C14H19NO4S in P21, monoclinic by r²SCAN+rVV10 → N 2p electron count per atom (filled states) 3.7, occupied N 2p band center relative to the valence band maximum -5.50 eV, S 3p electron count per atom (filled states) 4.0, occupied S 3p band center relative to the valence band maximum -1.90 eV